Calculated properties

DFT (r2SCAN) gives a nanosheet of ordered Hf0.25Zr0.25Ti0.5Se2 (+1% uniaxial strain in its plane, at right angles to a shortest lattice vector) an energy relative to the unstrained structure of 0.767 meV/atom and a uniaxial stress as force per unit width (positive for tension) of 0.705 N/m.
PET-OMat-S (machine-learned potential) gives MgNbO6Sr2 (space group #12) (+3% biaxial strain in the (001) plane) an energy relative to the unstrained structure of 14.57 meV/atom and a mean in-plane normal stress in the tension-positive convention of 5.698 GPa.
DFT (PBEsol) predicts that PbSnTe2 (space group #123) (-2.25% biaxial strain in the (001) plane, other dimensions held) has an energy relative to the unstrained structure of 15.09 meV/atom and a mean in-plane normal stress in the tension-positive convention of -3.551 GPa.
EAM (force field) gives Fe10CoPd (space group C2/m) (+2% uniaxial strain along [010], other dimensions held) an energy relative to the unstrained structure of 3.266 meV/atom and a σ_uniaxial (tensile > 0) of 4.363 GPa.
rigid-ion Morse (force field) gives 2H-CuAlO2 (space group P63/mmc) (+2.4% uniaxial strain along [11-20], other dimensions held) an energy relative to the unstrained structure of 4.758 meV/atom and a σ_uniaxial (tensile > 0) of 6.265 GPa.
r2SCAN+D3(BJ)-ATM gives O6SnTa2 (space group #15) (-1% uniaxial strain along [010]) an energy relative to the unstrained structure of 0.628 meV/atom and a σ_uniaxial (tensile > 0) of -1.541 GPa.
rigid-ion Morse (force field) gives O8Sn3Ti (space group #71) (+1% biaxial strain in the (001) plane) an energy relative to the unstrained structure of 3.776 meV/atom and a mean in-plane normal stress in the tension-positive convention of 5.080 GPa.
DFT (r2SCAN) gives SSiU (space group #129) (+0.8% biaxial strain in the (001) plane) (remark: doubtful) an energy relative to the unstrained structure of 1.741 meV/atom and a mean in-plane normal stress in the tension-positive convention of 1.827 GPa.